First-principles data

Within HSE06-D3(BJ)//r2SCAN+rVV10, the reaction AsCl3(g) → AsCl2* + Cl* (dissociative adsorption) at two bonded surface atoms (bare Si and bare Si) on otherwise H-terminated Si(110) (surface cell area 1.25 nm²) (remark: not checked against measurements) is found to have an adsorption energy before reaction (negative if bound) of -0.72 eV and an E_rxn (product vs. separated reactants) of -3.34 eV.
The reaction O-H* + Hf(NMe2)4 → O-Hf(NMe2)3* + HNMe2 (first ligand exchange) on La₂O₃ (0001) (hexagonal, hydroxylated, 10.0 OH/nm²) (surface cell area 1.20 nm²) was studied in r2SCAN+rVV10 (remark: not checked against measurements), where its adsorption energy before reaction (negative if bound) equals -2.03 eV, its ΔE_rxn from the separated reactants to the separated products equals -1.48 eV, its E_rxn at the most stable site found (separated products vs. separated reactants) equals -2.42 eV, its reaction energy excluding product desorption (separated reactants to adsorbed products) equals -2.08 eV and its product desorption energy equals 0.60 eV.
Within RPBE//r2SCAN+rVV10, the reaction WF6 → WF5* + F* (dissociative adsorption) on bare W(110) (1.13 nm² cell) (remark: not checked against measurements) is found to have an adsorption energy before reaction (negative if bound) of -0.38 eV, an E_rxn (product vs. separated reactants) of -1.48 eV and a ΔE_rxn from the separated reactants to the product, at the most favourable site found of -1.55 eV.
Within RPBE//r2SCAN+rVV10, the etch step CCl4(g) → CCl3 (near the surface, with no covalent bond to it) + Cl (on 1 Si), where the CCl3 is held as a cation (CCl4 breaking its C-Cl bond) on clean β-Si₃N₄(0001) surface (1.50 nm² supercell) (remark: not checked against measurements; the surface is metastable, as it has a lower form) is found to have a reactant adsorption energy (negative if bound) of 0.01 eV and an energy of reaction (infinitely separated reactants to product) of -0.20 eV.
Within r2SCAN+rVV10, the reaction O-SiH2(NEt2)* + H → O-SiH(NEt2)* + H2 (hydrogen abstraction by a radical; following O-H* + SiH2(NEt2)2 → O-SiH2(NEt2)* + HNEt2; the grafted Si is bonded to one O of the surface) on hydroxylated (101) surface of α-cristobalite SiO₂, 4.9 OH nm⁻², all single silanols (surface cell area 1.63 nm²) (remark: not checked against measurements) is found to have an adsorption energy before reaction (negative if bound) of -0.07 eV, a ΔE_rxn from the separated reactants to the separated products of -0.62 eV, a reaction energy excluding product desorption (separated reactants to adsorbed products) of -0.67 eV and a product desorption energy of 0.05 eV.
Within HSE06-D3(BJ)//r2SCAN+rVV10 with a ωB97M-V cluster correction, the etch step (*Si)2Si(OH)2 + H2O(g) → (*Si)Si(OH)3 + *SiH (H2O breaking the Si-Si back bond; once the site has reacted with 1 H2O) on (100) surface of Si₀.₅Ge₀.₅ in the 2×1 reconstruction with one H at each end of every dimer (initial coordination shell of Si: two O at 1.64 and 1.65 Å, two Si at 2.36 and 2.36 Å, rupture of the 2.36 Å bond, supercell area 1.22 nm²) (remark: not checked against measurements; one random arrangement of the alloy) is found to have a reactant adsorption energy (negative if bound) of -0.49 eV and an energy of reaction (infinitely separated reactants to product) of -0.99 eV.
Within HSE06-D3(BJ)//r2SCAN+rVV10, the etch step *Hf + *OH + HCl(g) → *Hf-Cl + H2O(g) (HCl turning OH into H2O; once the site has reacted with 1 HCl) on clean m-HfO₂(1̄11) (surface unit cell of 1.31 nm²) (remark: not checked against measurements) is found to have an adsorption energy before reaction (negative if bound) of -0.52 eV and an E(adsorbed products) − E(separated reactants) of -0.92 eV.
Within HSE06-D3(BJ)//r2SCAN+rVV10, the reaction SiH4(g) → SiH3* + H* (dissociative adsorption; SiH3 goes to the C atom and H to the Si atom) at an atom of a step's edge and a top atom bonded to it (bare Si and bare C) on otherwise H-covered 4H-SiC(000-1) with bilayer steps (2.62 nm² cell) (remark: not checked against measurements) is found to have an adsorption energy before reaction (negative if bound) of -0.48 eV and an E_rxn (product vs. separated reactants) of -3.30 eV.
The reaction O-H* + Ti(OiPr)4 → O-Ti(OiPr)3* + iPrOH (first ligand exchange) on a-Ta₂O₅ surface, OH coverage 4.7 nm⁻² (surface cell area 1.27 nm²) was studied in r2SCAN+rVV10 (remark: not checked against measurements; one patch of a glass that a learned potential made), where its adsorption energy before reaction (negative if bound) equals -2.32 eV, its ΔE_rxn from the separated reactants to the separated products equals -1.08 eV, its E_rxn at the most stable site found (separated products vs. separated reactants) equals -1.66 eV, its reaction energy excluding product desorption (separated reactants to adsorbed products) equals -2.05 eV and its product desorption energy equals 0.98 eV.
The etch step HBr(g) → Br (held as an anion, near the surface but with no covalent bond to it) + H (on 1 OH) (HBr splitting its H-Br bond, starting over Al and O) on OH-covered amorphous Al₂O₃ (7.2 nm⁻²) (surface unit cell of 1.11 nm²) was studied in ωB97M-V//r2SCAN+rVV10 (remark: not checked against measurements; one patch of a glass that a learned potential made; the surface is metastable, as it has a lower form), where its adsorption energy before reaction (negative if bound) equals -0.44 eV, its product energy with respect to the separated reactants equals -0.46 eV and its energy change for the same dissociation on going from isolated reactants to the most stable product identified (whose bonding need not match the equation) equals -1.12 eV.
The ligand transfer F* + SiHCl(CH3)2 → Cl* + SiHF(CH3)2, which hands Cl to a top Zn atom (originally bonded to 4 F and 1 O) on F-terminated wurtzite ZnO(101̄0) with 11.9 F/nm² (surface unit cell of 1.34 nm²) was studied in rev-vdW-DF2//r2SCAN+rVV10 (remark: not checked against measurements; the surface is metastable, as it has a lower form), where its adsorption energy before reaction (negative if bound) equals -0.43 eV, its ΔE_rxn (separated reactants → separated products) equals -0.89 eV, its E(adsorbed products) − E(separated reactants) equals -0.80 eV and its E_des of the gaseous product equals -0.08 eV.
Within HSE06-D3(BJ)//r2SCAN+rVV10, the ligand transfer F* + SiCl4 → Cl* + SiFCl3, which hands Cl to a top Hf atom (originally bonded to 6 F) on HfF₄(100) slab (surface unit cell of 1.52 nm²) (remark: not checked against measurements) is found to have an adsorption energy before reaction (negative if bound) of -0.57 eV, a ΔE_rxn (separated reactants → separated products) of -0.29 eV, an E(adsorbed products) − E(separated reactants) of -0.64 eV and an E_des of the gaseous product of 0.36 eV.
The etch step HBr(g) → Br (on 3 Au) + H (on 1 Au) (HBr breaking its H-Br bond) on clean Au(111) slab (surface unit cell of 1.16 nm²) was studied in r2SCAN+rVV10 (remark: not checked against measurements), where its adsorption energy before reaction (negative if bound) equals -0.33 eV and its product energy with respect to the separated reactants equals -0.54 eV.
The etch step *NH + HF(g) → F (on 1 Al) + *NH-H (HF splitting its H-F bond; once the site has reacted with 1 HF) on bare AlN(10-10) (0.93 nm² cell) was studied in rev-vdW-DF2//r2SCAN+rVV10 (remark: not checked against measurements), where its adsorption energy before reaction (negative if bound) equals -1.33 eV and its product energy with respect to the separated reactants equals -2.43 eV.
The ligand transfer F* + SiCl2(CH3)2 → Cl* + SiFCl(CH3)2, which hands Cl to a top Zn atom (originally bonded to 5 F) on ZnF₂(110) slab (surface unit cell of 1.65 nm²) was studied in r2SCAN+rVV10 (remark: not checked against measurements), where its adsorption energy before reaction (negative if bound) equals -1.15 eV, its ΔE_rxn (separated reactants → separated products) equals -0.73 eV, its E(adsorbed products) − E(separated reactants) equals -1.04 eV and its E_des of the gaseous product equals 0.32 eV.
The etch step *Ni + *OH + HCl(g) → *Ni-Cl + H2O(g) (HCl turning OH into H2O; once the site has reacted with 1 HCl) on clean NiO(100) surface (surface unit cell of 1.38 nm²) was studied in RPBE//r2SCAN+rVV10 (remark: not checked against measurements; no Hubbard U), where its adsorption energy before reaction (negative if bound) equals -0.01 eV, its ΔE_rxn (separated reactants → separated products) equals -0.23 eV, its E(adsorbed products) − E(separated reactants) equals 0.17 eV and its E_des of the gaseous product equals -0.40 eV.
The reaction O-H* + WF6 → O-WF5* + HF (first ligand exchange) on OH/H-terminated Ge(100)-(2×1), one of each per dimer, with all OH groups on the same side of the dimer row (surface cell area 1.28 nm²) was studied in r2SCAN+rVV10 (remark: not checked against measurements), where its adsorption energy before reaction (negative if bound) equals -0.92 eV, its ΔE_rxn from the separated reactants to the separated products equals -0.63 eV, its reaction energy excluding product desorption (separated reactants to adsorbed products) equals -1.29 eV and its product desorption energy equals 0.66 eV.
Within rev-vdW-DF2//r2SCAN+rVV10, the reaction SiH4(g) + H* → SiH3* + H2(g) (exchange with a surface group; the molecule's Si atom gives one of its own H atoms to the leaving group, and takes the surface's) at a surface Si atom on H/Si(001)-(2×1) with one subsurface P atom under the active site (surface cell area 2.36 nm²) (remark: not checked against measurements) is found to have an adsorption energy before reaction (negative if bound) of -0.20 eV, a ΔE_rxn from the separated reactants to the separated products of -0.20 eV, a reaction energy excluding product desorption (separated reactants to adsorbed products) of -0.23 eV and a product desorption energy of 0.03 eV.
The etch step *Zr + *OH + HF(g) → *Zr-F + H2O(g) (HF turning OH into H2O) on hydroxylated monoclinic ZrO2(-111), with 2.3 terminal OH, 2.3 bridging OH and 2.3 H2O per nm² (1.33 nm² cell) was studied in RPBE//r2SCAN+rVV10 (remark: not checked against measurements), where its reactant adsorption energy (negative if bound) equals -0.49 eV, its ΔE (separated reactants → separated products) equals -0.52 eV, its reaction energy E_rxn (separated reactants to separated products, best of the sites sampled) equals -0.58 eV and its final-state energy relative to the separated reactants (products still adsorbed) equals -0.94 eV.
The reaction O-Sn(NMe2)3* + H2O → O-Sn(NMe2)2(OH)* + HNMe2 (co-reactant's ligand exchange; following O-H* + Sn(NMe2)4 → O-Sn(NMe2)3* + HNMe2; the grafted Sn is bonded to one O and one OH of the surface) on hydroxylated rutile SnO₂(110) with 4.7 terminal OH and 4.7 bridging OH per nm² (surface cell area 1.29 nm²) was studied in RPBE//r2SCAN+rVV10 (remark: not checked against measurements; sensitive to the slab's thickness), where its adsorption energy before reaction (negative if bound) equals -0.27 eV, its E_rxn at the most stable site found (separated products vs. separated reactants) equals -0.86 eV and its reaction energy excluding product desorption (separated reactants to adsorbed products) equals 0.11 eV.
Within HSE06-D3(BJ)//r2SCAN+rVV10, the ligand transfer F* + SiHCl(CH3)2 → Cl* + SiHF(CH3)2, which hands Cl to a top Zr atom (originally bonded to 6 F) on (1̄11)-oriented β-ZrF₄ surface (surface unit cell of 1.80 nm²) (remark: not checked against measurements) is found to have an adsorption energy before reaction (negative if bound) of -0.67 eV, a ΔE_rxn (separated reactants → separated products) of -0.11 eV, an E(adsorbed products) − E(separated reactants) of -0.51 eV and an E_des of the gaseous product of 0.40 eV.